Simulation summary

| Crystal | Space group | System | Functional | Remark | Result |
|---|---|---|---|---|---|
| orthorhombic InAu$_2$Bi | Pmmn, no. 59 | neutral vacancy on the indium sublattice (V$_\text{In}$), 32-atom simulation cell, with respect to the elemental phases | HSE06 hybrid DFT | doubtful: it includes the strain energy of another functional's geometry | E$_{form}$ 1.54 eV |
| hexagonal dinickel germanide (Ni$_2$Ge) | P$\bar{6}$2m, no. 189 | - | optB86b-vdW | - | electronic density of states near the Fermi level (within about 0.4 eV) 0.457 states/eV per atom |
| monoclinic CuMnSeTe | Cm, no. 8 | - | PBEsol+DMFT | - | largest long-lived d-shell local moment in the paramagnetic state 4.197 μ_B; largest instantaneous d-shell magnetic moment 4.269 μ_B |
| LaY3O6 | R3 | neutral La vacancy, 70-atom cell | r2SCAN meta-GGA | - | theoretical maximum bandgap in the neighbourhood of the Fermi energy 4.027 eV; theoretical energy of the lowest unoccupied state relative to the highest occupied state 0.700 eV |
| orthorhombic La$_5$Ni$_2$Sb | Fmmm, no. 69 | - | SOGGA | - | electronic density of states near the Fermi level (within about 0.4 eV) 1.249 states/eV per atom |
| Cd2SnGeP3As | P1 | - | PBEsol+D3(BJ) | doubtful: it includes the strain energy of another functional's geometry | enthalpy of mixing ΔH$_{mix}$ from the C2 end members Cd$_2$Ge$_2$P$_3$As and Cd$_2$Sn$_2$P$_3$As 3.221 meV per atom |
| orthorhombic Au$_2$In$_2$Bi | Cmc2$_1$, no. 36 | (100)-oriented surface, 6.4 Å slab | HSE06 hybrid DFT | - | theoretical band gap E$_g$ 0.00 eV |
| tetragonal CaNiCN | P4/nmm, no. 129 | oxygen substituting for nitrogen (O$_\text{N}$), site fraction 1/8 | r2SCAN meta-GGA | - | ΔE$_{sub}$ -1.99 eV |